## silicon (Si), substitutional Au next to vanadium at an interstitial site, charge +2, spin 1, about C2v symmetry, nucleus: Si with 4 Si at 2.34 to 2.42 Å and 1 V at 2.47 Å, 2.47 Å from the atom with the most spin, mean of 2 alike
DD-PBE0 on HSE06 geometries results
spin-up minus spin-down electron count in the atom's Voronoi cell: 0.032 electrons

## β-gallium(III) oxide, C_O–Fe_Ga, charge +3, spin 2, on the Ga site with 6 O at a mean 2.00 Å and the O site with 3 Ga at a mean 1.87 Å, about Cs symmetry, nucleus: Fe with 3 O at 1.97 to 2.15 Å and 1 C at 2.49 Å, part of the defect and with the most spin
r²SCAN on HSE06 geometries results
spin-up minus spin-down electron count in the atom's Voronoi cell: 3.578 electrons

## gallium arsenide (GaAs), Pt_Ga defect, charge 0, spin 3/2, about Td symmetry, nucleus: Ga with 4 As at 2.45 Å, 6.94 Å from the atom with the most spin, mean of 12 alike
PBEsol on HSE06 geometries results
remark: the ground state is unsure
spin-up minus spin-down electron count in the atom's Voronoi cell: 0.001 electrons

## antiferrodistortive STO, Mn_Ti defect, charge -2, spin 5/2, about Ci symmetry, nucleus: Ti with 6 O at 1.81 to 2.03 Å, 3.88 Å from the atom with the most spin, mean of 4 alike
PBEsol on HSE06 geometries results
remark: some of the distortion may be the host's own
spin-up minus spin-down electron count in the atom's Voronoi cell: 0.051 electrons

## zinc-blende Si₀.₅Ge₀.₅ (No. 216), Re_Si defect, an ordered alloy, charge 0, spin 1/2, about D2d symmetry, nucleus: Ge with 4 Si at 2.40 Å, 6.05 Å from the atom with the most spin, mean of 4 alike
r²SCAN on HSE06 geometries results
spin-up minus spin-down electron count in the atom's Voronoi cell: -0.003 electrons

## ordered Hf₀.₅Zr₀.₅O₂ (No. 7), Sc_Hf–Hᵢ, polar orthorhombic phase, Hf and Zr in alternate (001) planes, charge -1, spin 1/2, about C1 symmetry, nucleus: Hf with 7 O at 2.04 to 2.28 Å and 1 H at 2.42 Å, 3.36 Å from the atom with the most spin
PBEsol on HSE06 geometries results
remark: this charge is never the stable one
spin-up minus spin-down electron count in the atom's Voronoi cell: 0.046 electrons

## monoclinic HfO2 (P21/c), Mg on Hf's site next to Si on Hf's site, charge -1, spin 1/2, about C1 symmetry, nucleus: Hf with 7 O at 2.00 to 2.26 Å, 2.2 Å from the atom with the most spin
PBEsol on HSE06 geometries results
remark: this charge is never the stable one
spin-up minus spin-down electron count in the atom's Voronoi cell: -0.010 electrons

## hexagonal lanthana, Si_La–Oᵢ, charge 0, spin 1/2, about C1 symmetry, nucleus: La with 8 O at 2.40 to 2.80 Å, 2.79 Å from the atom with the most spin, mean of 2 alike
PBEsol on HSE06 geometries results
remark: this charge is never the stable one
spin-up minus spin-down electron count in the atom's Voronoi cell: -0.006 electrons

## germanium (Ge), Pt_Ge defect, at the measured lattice, charge -1, spin 1/2, about Cs symmetry, nucleus: Pt with 4 Ge at 2.37 to 2.39 Å, part of the defect and with the most spin
r²SCAN on HSE06 geometries results
remark: sensitive to the k-mesh
spin-up minus spin-down electron count in the atom's Voronoi cell: 0.236 electrons

## baddeleyite (zirconium dioxide), La_Zr–Ta_Zr, charge +1, spin 1/2, about C1 symmetry, nucleus: Zr with 7 O at 2.03 to 2.27 Å, 2.27 Å from the atom with the most spin
hybrid DFT (HSE06) results
remark: a lower, rearranged state exists
spin-up minus spin-down electron count in the atom's Voronoi cell: -0.005 electrons
net s-electron spin within the atom's projector augmented-wave sphere: -0.001 electrons
N_d↑ − N_d↓ in the atom's PAW sphere: -0.003 electrons

## zircon-type hafnium silicate, Ti_Hf–Y_Hf, charge 0, spin 1/2, about C1 symmetry, nucleus: Si with 4 O at 1.61 to 1.67 Å, 3.22 Å from the atom with the most spin
hybrid DFT (HSE06) results
spin-up minus spin-down electron count in the atom's Voronoi cell: -0.003 electrons
net s-electron spin within the atom's projector augmented-wave sphere: -0.002 electrons
integrated p spin density inside the atomic PAW sphere: -0.004 electrons
N_d↑ − N_d↓ in the atom's PAW sphere: 0.002 electrons

## bixbyite yttria, N_O–Si_Y, charge +3, spin 1/2, on the Y site with 6 O at a mean 2.28 Å, about C1 symmetry, nucleus: Y with 6 O at 2.18 to 2.47 Å, 3.37 Å from the atom with the most spin
r²SCAN on HSE06 geometries results
spin-up minus spin-down electron count in the atom's Voronoi cell: 0.007 electrons

## 4H-silicon carbide, Nb_Si defect, 4H polytype, charge 0, spin 1/2, on the quasi-cubic site of Si, about C1 symmetry, nucleus: Si with 4 C at 1.86 to 1.89 Å, 3.21 Å from the atom with the most spin
PBEsol on HSE06 geometries results
remark: not fully relaxed
spin-up minus spin-down electron count in the atom's Voronoi cell: 0.021 electrons

## sinoite (disilicon dinitride oxide), vanadium at the Si position, charge -1, spin 1, about C1 symmetry, nucleus: Si with 1 O at 1.63 Å and 3 N at 1.67 to 1.74 Å, 3.02 Å from the atom with the most spin
r²SCAN on HSE06 geometries results
spin-up minus spin-down electron count in the atom's Voronoi cell: 0.006 electrons

## quartz (silica) (No. 154), B_Si–S_O, charge 0, spin 1/2, about C1 symmetry, nucleus: Si with 3 O at 1.61 Å and 1 S at 2.09 Å, 2.09 Å from the atom with the most spin
r²SCAN on HSE06 geometries results
spin-up minus spin-down electron count in the atom's Voronoi cell: 0.005 electrons

## cubic diamond (carbon), Fe_C defect, charge -1, spin 1/2, about C3v symmetry, nucleus: C with 4 C at 1.52 to 1.55 Å, 3.97 Å from the atom with the most spin, mean of 3 alike
r²SCAN on HSE06 geometries results
spin-up minus spin-down electron count in the atom's Voronoi cell: 0.009 electrons

## gallium phosphide (GaP), Mg_Ga–O_P, charge -1, spin 1/2, about Cs symmetry, nucleus: P with 4 Ga at 2.35 to 2.37 Å, 2.36 Å from the atom with the most spin, mean of 2 alike
hybrid DFT (HSE06) results
spin-up minus spin-down electron count in the atom's Voronoi cell: 0.066 electrons
net s-electron spin within the atom's projector augmented-wave sphere: 0.006 electrons
integrated p spin density inside the atomic PAW sphere: 0.023 electrons
N_d↑ − N_d↓ in the atom's PAW sphere: 0.005 electrons

## α-Al2O3 (R-3c), Ga on Al's site next to Zr on Al's site, charge 0, spin 1/2, about C1 symmetry, nucleus: Zr with 6 O at 2.00 to 2.19 Å, part of the defect and with the most spin
DD-PBE0 on HSE06 geometries results
remark: this charge is never the stable one
spin-up minus spin-down electron count in the atom's Voronoi cell: 0.707 electrons

## gallium nitride (GaN), Auᵢ defect, charge +2, spin 1/2, about Cs symmetry, nucleus: Ga with 4 N at 1.90 to 2.01 Å and 1 Ga at 2.73 Å, 5.69 Å from the atom with the most spin
r²SCAN on HSE06 geometries results
spin-up minus spin-down electron count in the atom's Voronoi cell: 0.000 electrons

## rutile SnO2 (P42/mnm), N on O's site next to Zn on Sn's site, charge 0, spin 1/2, about C1 symmetry, nucleus: Sn with 5 O at 2.03 to 2.08 Å and 1 N at 2.17 Å, 2.17 Å from the atom with the most spin
PBEsol on HSE06 geometries results
spin-up minus spin-down electron count in the atom's Voronoi cell: -0.001 electrons

## zircon (ZrSiO₄), La_Zr–V_O, charge -2, spin 1/2, about Cs symmetry, nucleus: Si with 3 O at 1.69 to 1.72 Å, 3.03 Å from the atom with the most spin
DD-PBE0 on HSE06 geometries results
spin-up minus spin-down electron count in the atom's Voronoi cell: 0.100 electrons

## beta-silicon nitride, Ge_Si–Si_N, charge +2, spin 1/2, on the N site with 3 Si at a mean 1.74 Å, about Cs symmetry, nucleus: Si with 3 N at 1.72 to 1.75 Å, 2.5 Å from the atom with the most spin, mean of 2 alike
r²SCAN on HSE06 geometries results
spin-up minus spin-down electron count in the atom's Voronoi cell: 0.168 electrons

## aluminum nitride (AlN), Au_Al defect, charge +2, spin 1, about C3v symmetry, nucleus: Au with 4 N at 2.07 to 2.10 Å, part of the defect, 2.09 Å from the atom with the most spin
r²SCAN on HSE06 geometries results
spin-up minus spin-down electron count in the atom's Voronoi cell: 0.439 electrons